## ZnCd2Te3 (Cc)
r²SCAN results
lattice constant a: 7.839 Å
lattice constant b: 13.62 Å
lattice constant c: 7.818 Å

## Zn8Ir (I4/mmm)
r²SCAN results
lattice constant a: 8.169 Å
lattice constant c: 3.734 Å
density: 9.533 g/cm³
mean distance to the nearest neighbour: 2.671 Å
shortest distance between two atoms: 2.667 Å

## PtTeSe4 (P-1)
rVV10 results
lattice constant a: 3.905 Å
lattice constant c: 6.868 Å
density: 7.169 g/cm³
mean distance to the nearest neighbour: 2.654 Å
mean distance from Se to its 2 nearest neighbours: 2.676 Å

## Co2B (I4/mcm), Zr_Co defect, sublattice concentration 1/16
GGA-PBEsol results
lattice constant a: 4.976 Å
lattice constant c: 4.276 Å
mean distance from the doped site to its 15 nearest neighbours: 2.550 Å
change in volume per atom: 5.274 %

## wolframite-type NiMoO4 (P2/c), F substituting for O (next to 1 Mo and 2 Ni), 1 in 16
r²SCAN results
remark: not the ground state
lattice constant a: 4.576 Å
lattice constant b: 5.640 Å
lattice constant c: 4.923 Å
mean distance from the doped site to its 3 nearest neighbours: 2.076 Å
change in volume per atom: 0.966 %

## chalcopyrite ZnSiAs2 (I-42d), Te_As defect, with 5% tellurium
r²SCAN results
lattice constant a: 5.627 Å
lattice constant c: 11.03 Å
mean distance from the doped site to its 4 nearest neighbours: 2.646 Å
change in volume per atom: 1.652 %

## ordered Cs2S0.5Se0.5 (R-3m), N_S defect, sublattice concentration 1/4
r²SCAN results
lattice constant a: 5.900 Å
lattice constant c: 27.76 Å
mean distance from the doped site to its 8 nearest neighbours: 3.415 Å
change in volume per atom: -2.476 %

## hexagonal LiO, Co_Li defect (site 1 of 2), sublattice concentration 1/36
HSE results
lattice constant a: 3.121 Å
lattice constant c: 7.631 Å
mean distance from the doped site to its 6 nearest neighbours: 2.169 Å
change in volume per atom: 0.532 %

## CdCo3N (Pm-3m), O_N defect, sublattice concentration 1/7
r²SCAN results
lattice constant a: 3.841 Å
mean distance from the doped site to its 6 nearest neighbours: 1.967 Å

## Fe6CoPt (I4/mmm), Au substituting for Pt, 1 in 4
GGA-PBEsol results
lattice constant a: 5.761 Å
lattice constant c: 5.741 Å
mean distance from the doped site to its 8 nearest neighbours: 2.510 Å
change in volume per atom: 0.466 %

## wurtzite-stannite ZnCu2SiS4, Pt_Zn defect, sublattice concentration 1/4
r²SCAN results
lattice constant a: 7.372 Å
lattice constant b: 6.312 Å
lattice constant c: 6.155 Å
mean distance from the doped site to its 4 nearest neighbours: 2.385 Å
change in volume per atom: -0.088 %

## Sn3Ga3Nb10 (P1)
r²SCAN results
lattice constant a: 5.128 Å
lattice constant b: 7.898 Å
lattice constant c: 7.934 Å

## VYO4 (I41/amd), Se_V defect, sublattice concentration 1/6
r²SCAN results
lattice constant a: 7.136 Å
lattice constant c: 6.318 Å
mean distance from the doped site to its 4 nearest neighbours: 1.772 Å
change in volume per atom: 0.744 %

## Ga3BAs4 (P1), Si_B defect, sublattice concentration 1/4
r²SCAN results
lattice constant a: 3.936 Å
lattice constant b: 6.699 Å
lattice constant c: 6.708 Å
mean distance from the doped site to its 4 nearest neighbours: 2.437 Å
change in volume per atom: 2.650 %

## Cu2Y2P3 (P-1)
r²SCAN results
lattice constant a: 3.942 Å
lattice constant b: 7.514 Å
lattice constant c: 9.034 Å

## AlW (Fd-3m)
r²SCAN results
lattice constant a: 6.222 Å
density: 11.63 g/cm³
mean distance to the nearest neighbour: 2.694 Å
shortest distance between two atoms: 2.694 Å